DFT results

BiO3Y(001) surface in P4/nmm, no. 129
functional: r²SCAN+D4
ionization potential (IP): 3.50 eV

Cl2F4NaSb(110) surface in P-1, no. 2
functional: r²SCAN+rVV10
ionization potential (IP): 8.38 eV